- gaseous SnCl3(hfac), name: trichloro(hexafluoroacetylacetonato)tin: binary-encounter-Bethe (BEB) theory on G0W0 levels//ωB97X-D3(BJ) (remark: not checked against measurements) electron energy at the ionization cross section maximum 90 eV
- aqueous conversion of [Hg(C2H7NO)2]²⁺ (roughly seesaw, singlet, ligand bound by 2 alcohol OH and 2 amine N, protonated at coordinated alcohol O ×2) to [Hg(C2H7NO)2(H2O)2]²⁺ (seesaw, singlet, ligand bound by 2 amine N, protonated at alcohol O ×2), balanced by liquid water; ligand, in any protonation state: ethanolamine: r²SCAN-D4/SMD//B3LYP-D4 with no outer waters (remark: not checked against measurements) ΔG⦵ at 25 °C 23.3 kJ/mol
- HfF4(100), reaction Hf(OiPr)2* + 2 F* → Hf vacancy + HfF2(OiPr)2(g) at a top Hf atom (originally bonded to 6 F), 1.52 nm² cell: RPBE//r²SCAN+rVV10 (remark: not checked against measurements; a state may be metastable) E_des of the etch product 0.61 eV
- polar orthorhombic (Pca21) Hf0.5Zr0.5O2 with La on 6.25% of the cation sites and Ta on 6.25% of the cation sites, (001) film at +2% biaxial strain, one quasi-random Hf14Zr14La2Ta2O64 cell: r2SCAN (remark: not checked against measurements) mean static dielectric constant at fixed strain 30.9, κ along the surface normal of the film (static, fixed strain) 33.0, mean optical dielectric constant 4.86, clamped static relative permittivity along a (long axis) 22.4, static dielectric constant along b at fixed strain 37.4, clamped static relative permittivity along the polar axis c 33.0